Task: estimate the LDA result for RuCoNiAl3 (P4mm) (+2% biaxial strain in the (001) plane, other dimensions held).
Answer: density of states within about 0.2 eV of the Fermi energy 0.416 states/eV per atom, ΔE vs. the undeformed cell 12.98 meV/atom and mean in-plane normal stress in the tension-positive convention 8.396 GPa

Q: What does GGA-PBEsol give for IrGe2 (Pnnm)?
A: The density of states within about 0.2 eV of the Fermi energy is 0.391 states/eV per atom, the arithmetic mean of the Voigt and Reuss shear moduli is 72.66 GPa, the Young's modulus (Voigt–Reuss–Hill average) is 188.3 GPa, the VRH Poisson's ratio is 0.296, the longitudinal sound speed in the polycrystalline material is 4.765 km s⁻¹ and the transverse elastic wave velocity in the polycrystal is 2.566 km s⁻¹.

Task: estimate the HSEsol+SOC result for Hf2IrRh (Fm-3m) (on the lattice of Y2IrRh).
Answer: density of states within about 0.2 eV of the Fermi energy 0.637 states/eV per atom and mean Fermi speed 5.207 10⁵ m/s

Q: What does MS1 give for Sc2Ag4Cu2B (I4/mmm)?
A: The density of states within about 0.2 eV of the Fermi energy is 0.655 states/eV per atom.

Task: estimate the HISS+SOC result for Mo2RhNi (I4/mmm).
Answer: density of states within about 0.2 eV of the Fermi energy 0.478 states/eV per atom and mean Fermi speed 5.601 10⁵ m/s

Q: What does GGA-PBEsol give for NiAl5 (C2/m)?
A: The density of states within about 0.2 eV of the Fermi energy is 0.395 states/eV per atom, the arithmetic mean of the Voigt and Reuss shear moduli is 45.41 GPa, the Young's modulus (Voigt–Reuss–Hill average) is 119.4 GPa, the VRH Poisson's ratio is 0.315, the longitudinal sound speed in the polycrystalline material is 6.765 km s⁻¹ and the transverse elastic wave velocity in the polycrystal is 3.518 km s⁻¹.

Q: What does r²SCAN give for HfTiSi (I4/mmm)?
A: The density of states within about 0.2 eV of the Fermi energy is 0.827 states/eV per atom, the free-carrier plasma energy in the ab plane is 4.191 eV, the orientation-averaged ρλ product is 10.99 10⁻¹⁶ Ω m², the resistivity–mean free path product in the basal plane is 10.29 10⁻¹⁶ Ω m² and the ρ0 × λ (∥ c) is 12.73 10⁻¹⁶ Ω m².

Q: What does OFR2 give for LaScNi2Sn2 (P-3m1) (at 2 GPa)?
A: The density of states within about 0.2 eV of the Fermi energy is 0.439 states/eV per atom.